Computed values

compound  space group  case  functional  remark  result
rock salt LaP  -  strontium on the lanthanum site, 1 in 16  GGA-PBEsol  doubtful  density of states within about 0.4 eV of the Fermi energy 0.238 states/eV per atom
HfSi₄Ti  C2/m  aluminum on the silicon site (next to 3 Hf, 4 Si and 1 Ti), 12.5% Al  GGA-PBE  -  density of states within about 0.4 eV of the Fermi energy 0.257 states/eV per atom
Mo₃NbS₈  Pmm2  aluminum on the molybdenum site (site 1 of 3), 1 in 6  r²SCAN+D3(BJ)  doubtful  density of states within about 0.4 eV of the Fermi energy 0.426 states/eV per atom
CNb  Immm  -  r²SCAN  -  density of states within about 0.4 eV of the Fermi energy 0.343 states/eV per atom
MoSi₆W₂  Fmmm  indium on the silicon site (next to 3 Mo, 5 Si and 2 W), 1 in 18  r²SCAN  -  density of states within about 0.4 eV of the Fermi energy 0.192 states/eV per atom
Ba₂NbO₆Ti  P4/mmm  neutral barium vacancy, 30-atom cell  GGA-PBE  -  density of states within about 0.4 eV of the Fermi energy 0.115 states/eV per atom
CN₂Ti₃  P-3m1  phosphorus on the nitrogen site, 25% P  BLYP  -  density of states within about 0.4 eV of the Fermi energy 0.419 states/eV per atom
Ni₃Pd₂Pt₃Si₄  Pm  gallium on the silicon site (next to 2 Ni, 1 Pd and 4 Pt), 1 in 8  r²SCAN  -  density of states within about 0.4 eV of the Fermi energy 0.221 states/eV per atom
CoFeNiPt  P2/m  zinc on the iron site, 25% Zn  r²SCAN+rVV10  -  density of states within about 0.4 eV of the Fermi energy 0.737 states/eV per atom; spin polarization near the Fermi level -60.12 %; total spin moment per cell 20.1 μB; maximum local spin moment 3.124 μB
C₄N₄Ta₃VZr₄  P3m1  tungsten on the tantalum site, 1 in 6  r²SCAN  -  density of states within about 0.4 eV of the Fermi energy 0.561 states/eV per atom
LaPd₂Sb₂  P4/nmm  -  WC  -  density of states within about 0.4 eV of the Fermi energy 0.399 states/eV per atom
GaMg₁₄Mo  Amm2  neutral interstitial hydrogen, 32-atom cell  AM05  -  density of states within about 0.4 eV of the Fermi energy 0.512 states/eV per atom
Ga₄Sr  I4/mmm  -  GGA-PBE  -  density of states within about 0.4 eV of the Fermi energy 0.262 states/eV per atom
Mo₇N₈Ti  P3m1  neutral interstitial hydrogen, 32-atom cell  r²SCAN+D3(BJ)-ATM  -  density of states within about 0.4 eV of the Fermi energy 0.404 states/eV per atom
BaPPt  P2₁3  tellurium on the phosphorus site, 25% Te  SCAN  -  density of states within about 0.4 eV of the Fermi energy 0.423 states/eV per atom
CoNi₄Si₁₀  I4/mmm  arsenic on the silicon site (site 3 of 3), 10% As  TPSS  -  density of states within about 0.4 eV of the Fermi energy 0.308 states/eV per atom
AlNi  R-3m  -  rSCAN  -  density of states within about 0.4 eV of the Fermi energy 0.414 states/eV per atom
As₂MoNb  P-3m1  neutral arsenic vacancy (site 2 of 2), 32-atom cell  GGA-PBEsol  -  density of states within about 0.4 eV of the Fermi energy 0.568 states/eV per atom
ThCr2Si2-type BaPd2As2  I4/mmm  -  optB88-vdW  -  density of states within about 0.4 eV of the Fermi energy 0.463 states/eV per atom
L12 Ag₃In  Pm-3m  neutral interstitial hydrogen, 32-atom cell  GGA-PBEsol  doubtful: the k-mesh, or the interpolation on it, may be too coarse  density of states within about 0.4 eV of the Fermi energy 0.283 states/eV per atom
N₆Nb₂Ta₃Ti  Pm  neutral tantalum vacancy (site 3 of 3), 24-atom cell  GGA-PBE  doubtful: the average over energy may be far from the value at the Fermi level itself, and can even change the other way  density of states within about 0.4 eV of the Fermi energy 0.272 states/eV per atom
Al₂BiO₆Ru  R3  -  TPSS  doubtful  density of states within about 0.4 eV of the Fermi energy 0.343 states/eV per atom; spin polarization near the Fermi level -80.95 %
In2GaSb3  P3m1  Hg substituting for In (site 2 of 2), 1 in 8  GGA-PBEsol  -  density of states within about 0.4 eV of the Fermi energy 0.151 states/eV per atom
AlB2-type B₂Hf  P6/mmm  -  r²SCAN  -  density of states within about 0.4 eV of the Fermi energy 0.086 states/eV per atom